First-principles data

Compound & System & Theory & Remark & Mean Sr–X distance (X = bonded atom) [Å] & Length of the shortest bond to any strontium atom [Å] & ECoN(Sr) & Maximum Sr displacement from the ideal position [Å] & Mean Ti–X distance (X = bonded atom) [Å] & Length of the shortest bond to any titanium atom [Å] \\
\hline
layered perovskite Sr$_4$Ti$_3$O$_{10}$ (Ruddlesden-Popper type) with Zr occupying 2 of the Ti sites in every 2 formula units & lowest in energy of the arrangements tried, relaxed to σ$_{ij}$ = 0, P21/c space group & r2SCAN+rVV10 & not checked against measurements; the Ruddlesden-Popper cell can't hold tilts that may lower it & 2.694 & 2.462 & 9.3 & 0.16 & 1.964 & 1.932 \\